Computed values

* LuZrPt$_3$Au in Cm: GGA-PBE density 15.55 g/cm³, mean distance to the nearest neighbour 2.833 Å, lattice constant a 9.523 Å, lattice constant b 3.548 Å, lattice constant c 7.138 Å, β of the conventional cell 111.8 °
* In$_2$GaAlP$_4$ in Pm: GGA-PBEsol density 4.106 g/cm³, mean distance to the nearest neighbour 2.405 Å, lattice constant a 6.934 Å, lattice constant b 4.005 Å, lattice constant c 6.951 Å, β of the conventional cell 109.4 °